tungsten manganese phosphide (WMnP<sub>2</sub>) (space group No. 194) by DFT-r2SCAN → average net Bader charge per W atom 0.99 e, average net Bader charge per Mn atom 0.84 e, average net Bader charge per P atom -0.91 e
cesium silver magnesium chloride (Cs<sub>3</sub>AgMg<sub>2</sub>Cl<sub>8</sub>) (space group No. 164) by r2SCAN+rVV10 → Cs 5p PDOS per atom integrated over occupied states 6.0, mean energy of the filled cesium 5p states measured from the valence band edge -6.60 eV, Ag 4d PDOS per atom integrated over occupied states 9.9, mean energy of the filled silver 4d states measured from the valence band edge -1.30 eV, Cl 3p PDOS per atom integrated over occupied states 5.8, mean energy of the filled chlorine 3p states measured from the valence band edge -1.79 eV
cesium magnesium manganese chloride (CsMgMnCl<sub>6</sub>) (space group No. 5) by r2SCAN+U+rVV10 → E<sub>VBM</sub> − E<sub>VBM</sub>(opposite spin) 0.65 eV, energy separation between the spin-up and spin-down conduction band minima 2.61 eV
Pt-Au-Zn compound PtAuZn<sub>2</sub> (space group No. 65) by DFT-r2SCAN → Pt 5d partial density of states at the Fermi level per eV per Pt atom 0.26, Au 5d partial density of states at the Fermi level per eV per Au atom 0.065, Zn 3d partial density of states at the Fermi level per eV per Zn atom 0.005
Zr-Zn-Al compound Zr<sub>2</sub>Zn<sub>3</sub>Al (space group No. 25) by DFT-r2SCAN → electric field gradient V<sub>zz</sub> at Al 2.25 ×10²¹ V/m², EFG asymmetry parameter η at the Al site 0.11, modulus of the aluminum nuclear quadrupole coupling e²Qq/h 7.98 MHz, highest pure quadrupole resonance frequency of aluminum 2.39 MHz
Na<sub>2</sub>SbF<sub>5</sub> (space group No. 19) by DFT-HSE06 → theoretical band-gap energy 6.24 eV
lithium gadolinium oxide (LiGdO<sub>2</sub>) (space group No. 14) by DFT-HSE06 → theoretical min. direct gap 5.33 eV
ytterbium chromium carbide (Yb<sub>2</sub>Cr<sub>2</sub>C<sub>3</sub>) (space group No. 12) by DFT-r2SCAN → DOS-weighted average of E − E<sub>F</sub> over occupied C 2p states -3.59 eV
Ba(OH)Br (space group No. 186) by DFT-r2SCAN → electron density-of-states effective mass 0.39 mₑ, conduction-band effective DOS at room temperature 6e+18 cm⁻³, ΔE to next CB 0.56 eV, hole eff. mass 5.8 mₑ, m<sub>dh</sub>* 21 mₑ, 300 K effective density of valence-band states N<sub>V</sub> 2.3e+21 cm⁻³
cesium silver aluminum fluoride (Cs<sub>2</sub>AgAl<sub>3</sub>F<sub>12</sub>) (space group No. 166) by DFT-r2SCAN → shortest Al–F bond length 1.76 Å, shortest Ag–F bond length 2.46 Å, shortest Cs–F bond length 2.99 Å
hafnium zinc phosphide (Hf<sub>2</sub>ZnP) (space group No. 11) by DFT-r2SCAN (remark: metallic, and in good metals electrons carry most of the heat) → bulk-to-shear modulus ratio 1.76, speed of sound (longitudinal) 4.83 km s⁻¹, transverse sound velocity 2.74 km s⁻¹, mean sound velocity v<sub>m</sub> 3.05 km s⁻¹, θ<sub>D</sub> 354 K, amorphous limit of the lattice thermal conductivity 0.87 W/(m K)
Ba<sub>2</sub>Co(BO<sub>3</sub>)<sub>2</sub> (space group No. 12) by r2SCAN+U → volume 12.6 Å^3/atom
BaCuF5 (space group Imma) by DFT-r2SCAN → shortest Cu–F bond length 1.86 Å, shortest Ba–F bond length 2.65 Å
iron titanium oxide (Fe<sub>9</sub>Ti<sub>7</sub>O<sub>24</sub>) (space group No. 1) by r2SCAN+U shifted to the HSE06 gap → n<sub>∞</sub> 2.36, clamped-ion dielectric permittivity ε(∞) 5.58, refractive index at 589 nm 2.56, long-wavelength Δn 0.142, Δn(589 nm) 0.175, direct absorption onset at α = 1 μm⁻¹ 2.29 eV
Sr2Zn3Al4Sn (space group P-4m2) by DFT-r2SCAN → DOS at E<sub>F</sub> 0.26 per eV per atom
KNd(CO<sub>3</sub>)<sub>2</sub> (space group No. 31) by DFT-r2SCAN → electric field gradient V<sub>zz</sub> at K -2.27 ×10²¹ V/m², EFG asymmetry parameter η at the K site 0.62, modulus of the potassium nuclear quadrupole coupling e²Qq/h 3.31 MHz, highest pure quadrupole resonance frequency of potassium 1.75 MHz